crystal; symmetry; system; theory; bond length F-Ga (at the defect) [Å]
monoclinic IGZO; P2/m; interstitial F atom (F_i), Ga and Zn arranged in rows, Cs-symmetric defect in the -1 charge state; PBEsol at r2SCAN's lattice; 1.974